First-principles data

According to r²SCAN on HSE06 geometries, a Si-for-Al substitution complexed with an O interstitial in sapphire (Al2O3) (charge 0, spin 1/2, about C1 symmetry, nucleus: O with 1 Si at 1.70 Å and 3 Al at 1.90 to 2.02 Å, 2.08 Å from the atom with the most spin) (remark: this charge is never the stable one) has an oxygen-17 quadrupole coupling constant (QCC) of 2.12 MHz and a site spin magnetisation (Voronoi-cell integration) of 0.046 electrons.
At the r²SCAN on HSE06 geometries level, a N-for-O substitution complexed with a Ta-for-Hf substitution in monoclinic HfO2 (charge -1, spin 1/2, on the O site with 4 Hf at a mean 2.20 Å, about C1 symmetry, nucleus: O with 3 Hf at 2.14 to 2.22 Å and 1 Ta at 2.18 Å, 2.18 Å from the atom with the most spin) shows an oxygen-17 quadrupole coupling constant (QCC) of -1.47 MHz and a site spin magnetisation (Voronoi-cell integration) of 0.050 electrons.